Calculated properties

AgMgInSe3 (space group Cm)
functional: r2SCAN
density: 4.88 g/cm3
energy relative to competing phases: 19 meV atom⁻¹
cohesive energy of the solid: 3.26 eV/atom

YMoO3 (space group Pnma)
functional: r2SCAN+U+rVV10
density: 6.31 g/cm3
energy relative to competing phases: -34 meV atom⁻¹